At the DFT-r2SCAN level, the Nb-Pd-Au compound Nb5Pd4Au (space group No. 123) shows a calculated energy gap of 0.00 eV.
According to DFT-PBEsol, the (0 0 1) surface plane of niobium rhodium arsenide (NbRhAs2) (space group No. 62) (12.7 Å film) has a vacuum work function of 4.41 eV.
At the PET-MAD-S 1.6 (machine-learned potential) level, the (10-10) surface plane of Y-Rh-Ga-Sn compound Y3RhGa3Sn2 (space group No. 189) (6.2 Å film) shows an E_surf of 1.06 J m-2.
At the optPBE-vdW level, the (0 0 1) surface plane of uranium technetium carbide (UTcC2) (space group No. 62) (11.0 Å film) shows a vacuum work function of 4.82 eV.
According to DFT-r2SCAN, the (0001) surface plane of gold gallium antimonide (Au2Ga2Sb) (space group No. 194) (6.4 Å film) has an E_surf of 0.67 J m-2.
At the DFT-HSE06 level, the (010) surface of VMoO5 (space group Cm) (5.6 Å film) (remark: doubtful: it includes the strain energy of another functional's geometry) shows an E_surf of 0.57 J m-2.
According to DFT-HSE06, S5SeSr6 (space group No. 12) has a formation energy of -2.32 eV per atom.
According to DFT-PBEsol, the (1 0 0) surface plane of Fe-Ni compound Fe7Ni3 (space group No. 12) (6.3 Å film) has a mean distance to the closest neighbouring atom of 2.429 Å, a film thickness t from the outermost nuclear positions of 5.037 Å and a shortest interatomic distance d_min of 2.413 Å.
According to SCAN+rVV10, neutral V_Hg (next to 4 Te) in Cd3Hg3SeTe5 (space group No. 1) (24-atom cell, from the pure elements) (remark: doubtful: it includes the strain energy of another functional's geometry) has an E_f of 1.80 eV.
According to DFT-r2SCAN, the (1 0 0) surface plane of hafnium tungsten sulfide (HfWS4) (space group No. 4) (11.3 Å film) (remark: doubtful: the gap is so narrow that the bands may be crossed or inverted) has a calculated energy gap of 0.05 eV.
At the DFT (LDA) level, FeIrGa (space group P-62m) (remark: doubtful: it includes the strain energy of another functional's geometry) shows a formation energy of -0.15 eV per atom.
According to PBEsol+DMFT, the (0 0 1) surface plane of zirconium nickel silicide (ZrNiSi) (space group No. 129) (6.3 Å film) has a calculated energy gap of 0.00 eV.
According to DFT-PBEsol, Co_Ge in spinel nickel orthogermanate (1 in 8) has a calculated HOMO-LUMO gap of 0.000 eV.
According to rev-vdW-DF2, S6Te2W3Zr (space group No. 44) has an electronic density of states near the Fermi level (within about 0.4 eV) of 0.412 states/eV per atom.
According to DFT-r2SCAN, the (10-10) surface plane of La-Rh-Ag-In compound La3Rh2AgIn3 (space group No. 189) (19.6 Å film) has a mean distance to the closest neighbouring atom of 2.900 Å, a film thickness t from the outermost nuclear positions of 18.60 Å and a shortest interatomic distance d_min of 2.725 Å.
At the PET-MAD-S 1.6 (machine-learned potential) level, Zr_Hf in Sr-Hf-Ir-Al compound SrHfIr2Al (space group No. 119) (1 in 5) shows a ΔE_sub of 0.03 eV.
At the DFT-r2SCAN level, the (1 0 0) surface plane of barium gold zinc silicide (BaAuZn2Si) (space group No. 107) (6.6 Å film) shows a mean distance to the closest neighbouring atom of 2.688 Å, a film thickness t from the outermost nuclear positions of 4.625 Å and a shortest interatomic distance d_min of 2.437 Å.
At the DFT-r2SCAN level, the Th-Pt-In compound ThPtIn (space group No. 189) shows an electronic density of states near the Fermi level (within about 0.2 eV) of 0.402 states/eV per atom.
According to vdW-DF, the (0 0 1) surface plane of niobium iron germanide (NbFeGe) (space group No. 62) (10.5 Å film) has a total magnetic moment per atom of 0.75 Bohr magnetons per atom.
At the SOGGA level, P_Se (3-fold site) in a sheet of PtS2Se4Ta2 (12.5% P) (remark: doubtful) shows a vacuum work function of 5.26 eV.
At the DFT-HSE06 level, a two-dimensional structure of Pt2SSe2Te (space group No. 4) (2 layers) shows an electron band mass of 0.62 m_0.
At the BEEF-vdW level, neutral Ti_Te (site 2 of 4) in Hf3Se4Te4Ti (space group No. 156) (36-atom cell, from the pure elements) (remark: doubtful: it includes the strain energy of another functional's geometry) shows an E_f of 2.93 eV.
According to r²SCAN+SOC, the (1 1 0) surface plane of copper tin antimonide (CuSnSb2) (space group No. 122) (10.9 Å film) has an electronic density of states near the Fermi level (within about 0.2 eV) of 0.334 states/eV per atom.
At the DFT (LDA) level, the (10-10) surface plane of magnesium copper aluminum germanide (Mg3CuAl3Ge2) (space group No. 189) (17.4 Å film) shows an electronic density of states near the Fermi level (within about 0.2 eV) of 0.257 states/eV per atom.